single Y adatom on the W(110) surface / r2SCAN+rVV10 / closest W separation at the diffusion saddle point (lowest-barrier hop): 2.80 angstrom / saddle-point height over the outermost atom of the clean surface, lowest-energy hopping path: 2.37 angstrom / net Bader charge at the saddle point of the lowest-energy hopping path: 1.29 e / adatom local spin magnetic moment, magnitude, by Hirshfeld analysis at the saddle of the minimum-barrier hop: 0.00 μB